When a-Al2O3-MgO (molar ratio 55:45) is calculated with r²SCAN+rVV10 (remark: a learned potential made the glass), the mass per unit volume is 3.106 g cm⁻³, the Young's modulus is 150.115 GPa, the mean number of nearest neighbours around a cation is 4.609, the average bond length is 1.871 Å and the formation energy per atom (E_form) is -3.157 eV per atom.
We ran r²SCAN with HSE06's shift on amorphous Al57Hf43 oxynitride with 50% N (remark: a learned potential made the glass) and found that its calculated optical gap E_opt from Tauc extrapolation is 3.753 eV and its n(633 nm) is 2.185.
When a-Te73Ge14Se13 is calculated with r²SCAN+rVV10 (remark: a learned potential made the glass), the volumetric mass density is 5.40 g cm⁻³.
When a-Se47Ge21S20Te12 is calculated with r²SCAN+rVV10 (remark: a learned potential made the glass), the volumetric mass density is 4.03 g cm⁻³.
When a-Se55Ge24Te21 is calculated with r²SCAN+rVV10 (remark: a learned potential made the glass; this method failed its lab check; its conductivities tend to be low), the AF thermal conductivity at 600 K is 0.132 W/m-K.
We ran HSE06 on Hf_Si in a-N40O20Si40 (remark: this method missed its lab check in oxides; a learned potential made the glass) and found that its standard deviation of the site distribution of vertical levels for the -1 to 0 transition, referenced to the valence band top is 1.06 eV.
We ran r²SCAN+rVV10 on a-Al2O3-Y2O3-SiO2 (molar ratio 44.3:19.7:36.1) (remark: a learned potential made the glass) and found that its harmonic lattice specific heat CV at 500 K is 0.804 J/(g K) and its harmonic lattice specific heat CV at 600 K is 0.845 J/(g K).
We ran r²SCAN+rVV10 on a-S50Se35Ge15 (remark: a learned potential made the glass) and found that its harmonic lattice specific heat CV at 100 K is 0.266 J/(g K), its harmonic lattice specific heat CV at 150 K is 0.333 J/(g K), its harmonic lattice specific heat CV at 200 K is 0.373 J/(g K), its harmonic lattice specific heat CV at 250 K is 0.398 J/(g K), its harmonic lattice specific heat CV at 300 K is 0.414 J/(g K) and its harmonic lattice specific heat CV at 400 K is 0.431 J/(g K).